r2SCAN+rVV10 predicts that the reaction CH3S* + H2O → MeSH + OH* at a full inhibitor layer of methanethiol (bound by MeSH → CH3S* + ½ H2; 8.1 per nm²) on bare W(110) (1.48 nm² cell) (remark: other bonds change too) has a Bader charge of the reacting S atom at the transition state of -0.48 e, a Bader charge of the reacting O atom at the transition state of -1.21 e and a Bader charge of the reacting H atom at the transition state of 0.36 e.